Simulation summary

CGeSi3 (R3m), +3.6% biaxial strain parallel to (0001), zero out-of-plane strain by DFT (PBE) → average DOS within approximately ±0.2 eV of the Fermi level 0.065 states/eV per atom, strain energy 26.90 meV per atom, mean in-plane stress (negative in compression) 6.791 GPa
W (Im-3m) by DFT-LDA → average DOS within approximately ±0.2 eV of the Fermi level 0.468 states/eV per atom, average Fermi velocity 8.255 10⁵ m/s
Fe (iron) (Fm-3m) by DFT (PBE) (remark: doubtful) → average DOS within approximately ±0.2 eV of the Fermi level 1.733 states/eV per atom, average Fermi velocity 3.572 10⁵ m/s, Hill shear modulus 172.4 GPa, Young's modulus (Voigt–Reuss–Hill average) 430.8 GPa, single-crystal elastic constant C11 424.9 GPa, single-crystal elastic constant C12 216.8 GPa; vs experimental value: Fe (Im-3m): Young's modulus = 206 GPa (commercially pure); Fe (α, Im-3m): shear modulus = 80 GPa (298 K)
ZrSi2 (zirconium disilicide) (Fddd) by r²SCAN+rVV10 → average DOS within approximately ±0.2 eV of the Fermi level 0.307 states/eV per atom
CN2NbTa2 (Pm), uniaxially strained by +0.75% along [010] by DFT (PBEsol) → average DOS within approximately ±0.2 eV of the Fermi level 0.221 states/eV per atom
Sn2Cd2SeTe3 (Pmm2), +2.4% uniaxial strain along [001] by DFT-LDA → average DOS within approximately ±0.2 eV of the Fermi level 0.229 states/eV per atom
Pt2Si3C3Sn2 (P3m1), -2.4% biaxial strain in the (11-20) plane by optB88-vdW → average DOS within approximately ±0.2 eV of the Fermi level 0.231 states/eV per atom
C2TaZr (P4/mmm) by r2SCAN meta-GGA → average DOS within approximately ±0.2 eV of the Fermi level 0.269 states/eV per atom, average Fermi velocity 7.950 10⁵ m/s